- wurtzite AlP [P63mc], +1% uniaxial strain parallel to [1-100]: PBEsol energy relative to the unstrained structure 0.778 meV/atom, axial stress under uniaxial loading (tensile positive) 1.225 GPa